First-principles data

With r2SCAN, we obtain for the (10-14) facet of LiNbO3-type MgSnO3 (remark: may be polar) a specific surface energy of 2.00 J/m^2.
Calculations on cubic Bi1 Ga8 Sb7 (F-43m) with r2SCAN+rVV10 yield a mean atomic volume of 28.8 Å³ per atom.
Calculations on kagome Fe3Sn2 with r2SCAN yield an average energy of a set of vacancies of 1.28 eV.
Calculations on the (11-22) facet of hexagonal Fe3 Sc2 Si1 (P63/mmc) with r2SCAN yield an electron work function of 3.69 eV.